First-principles data

Ca at the bcc Mo Σ9 (114)[1-10] symmetric tilt GB, solute on the Mo site 1.4 Å away from the interface plane, boundary area of 0.84 nm² per solute atom by r²SCAN (remark: this method missed its lab check) → segregation energy relative to a substitutional site in bulk Mo (negative = favorable segregation) -1.24 eV